Simulation summary

* B2 HfRu in Pm-3m, [111] axis strained uniaxially by +1.5%: DFT (PBEsol) lowest optical phonon frequency at Γ (imaginary shown as negative) 163.8 cm-1
* Y4Ir7Ge6 in Im-3m: DFT (PBEsol) polycrystalline Poisson's ratio ν (Hill average) 0.247, longitudinal acoustic velocity (polycrystalline average) 5.060 km/s, isotropic aggregate V_S 2.931 km/s, Debye characteristic temperature from elastic data 377.8 K
* MnFeNi4Ga2 in P4/mmm, +3% uniaxial strain along [001], other dimensions held: r2SCAN meta-GGA electronic density of states near the Fermi level (within about 0.2 eV) 0.347 states/eV per atom, spin polarisation in the vicinity of the Fermi level 2.97 %, maximum site-projected spin moment 3.787 μ_B, uniaxial stress σ (positive in tension) 5.887 GPa
* stannite Cu2CdSnS4 in I-42m, [110] axis strained uniaxially by +0.5%: SOGGA theoretical band gap 0.00 eV [expt.: unstrained Cu2CdSnS4 (I-42m): band gap = 1.41 eV]
* Cd6TiO8 in Fm-3m: DFT (PBEsol) atomic volume 13.4 Å^3/atom
* CsBe2I5 in C2: r2SCAN meta-GGA incompressibility 10 GPa
* C5H5I3Zr in P21/m, at 1.5 gigapascals: HSE06+D3 theoretical band gap 3.16 eV
* CoPd2Ni9 in P4/mmm: BEEF-vdW magnetization M 0.68 μ_B/atom
* Sc2CrAg in P4/mmm: TM electronic density of states near the Fermi level (within about 0.2 eV) 0.885 states/eV per atom, Fermi velocity averaged over the Fermi surface 2.705 10⁵ m/s, spin polarisation in the vicinity of the Fermi level -43.17 %, maximum site-projected spin moment 2.290 μ_B
* HgMoF6 in R-3m: rev-vdW-DF2 (remark: doubtful) atomic volume 18.2 Å^3/atom
* Ir2Co7Ni in P3m1, at 20 gigapascals: r2SCAN-L electronic density of states near the Fermi level (within about 0.2 eV) 0.957 states/eV per atom, spin polarisation in the vicinity of the Fermi level -16.25 %, maximum site-projected spin moment 1.686 μ_B
* RbZnP in P-6m2: DFT-LDA Debye characteristic temperature from elastic data 304.1 K
* LaPtSn2Si in I4mm, at the lattice parameters of LaPtGe2Si: DFT (PBEsol) incompressibility 190 GPa
* FeRhPt4 in Amm2: r2SCAN meta-GGA ΔH_f -0.14 eV atom⁻¹
* Co2PdFe4 in I4mm, ε_biax = -0.8% in the (110) plane: r2SCAN meta-GGA atomic volume 12.0 Å^3/atom
* Ir3Pt2Al5 in P4/mmm, +1% biaxial strain in the (001) plane: r2SCAN meta-GGA lattice parameter a 2.959 Å, unit-cell edge length c 15.89 Å, calculated density 13.16 g cm⁻³, mean nearest-neighbour (NN) spacing 2.620 Å, distance from platinum to the closest atom in its first coordination shell 2.658 Å, distance from Pt to its farthest first-shell neighbor 3.319 Å
* SrPdGa in P-62m: DFT (PBEsol) ΔH_f -0.60 eV atom⁻¹
* Li2PdS2 in Cmc21: DFT (PBEsol) ΔH_f -0.93 eV atom⁻¹
* Sb2AsS2 in C2/m, biaxially strained by +4.5% in the (100) plane, cell otherwise fixed: DFT-LDA theoretical smallest valence-to-conduction band gap at the same k-point 0.524 eV
* L12 ScIr3 in Pm-3m: HSE06 hybrid DFT incompressibility 271 GPa
* Mg2CdSnSe4 in C2: SevenNet-l3i5 (machine-learned potential) atomic volume 23.4 Å^3/atom
* ordered SnSe0.5Te0.5, 2D sheet, under an in-plane biaxial strain of +1.2%: DFT-LDA theoretical smallest valence-to-conduction band gap at the same k-point 0.342 eV
* LaAuZnBi2 in P3m1: MS1 (remark: doubtful: the average over energy may be far from the value at the Fermi level itself, and can even change the other way) electronic density of states near the Fermi level (within about 0.2 eV) 0.054 states/eV per atom
* La3CdO in Pm-3m: r2SCAN meta-GGA atomic volume 26.2 Å^3/atom
* LuAu2 in P6/mmm, [0001] axis strained uniaxially by +3.6%: PET-OMat-S (machine-learned potential) (remark: without LO-TO splitting) highest optical phonon frequency at Γ 154 cm-1
* Tl2Te in P-3m1: r2SCAN meta-GGA polycrystalline shear modulus in the Voigt-Reuss-Hill approximation 9.48 GPa, isotropic Young's modulus in the Voigt–Reuss–Hill (VRH) scheme 24.01 GPa, elastic stiffness constant C11 37.75 GPa, elastic stiffness constant C12 12.09 GPa, elastic stiffness constant C13 13.23 GPa
* NbSn2Te3SSe2 in Cm: HSE06+D3(BJ) electronic density of states near the Fermi level (within about 0.2 eV) 0.140 states/eV per atom
* BaBiCuTe2Se in Cmc21: MS1 (remark: doubtful: it includes the strain energy of another functional's geometry) ΔH_f -0.77 eV atom⁻¹
* CuAsSe4 in C2/m: PET-OMAD-S (machine-learned potential) ΔH_f -0.03 eV atom⁻¹
* Mn14FeAl in Amm2: DFT (PBEsol) (remark: doubtful) atomic volume 10.5 Å^3/atom
* C10H12N4O5S in P1: r2SCAN+D3(BJ) (remark: doubtful) m_h* (harmonic average over directions) 5.329 m_e
* Zr4N in Pm-3m: PET-OMat-S (machine-learned potential) incompressibility 129 GPa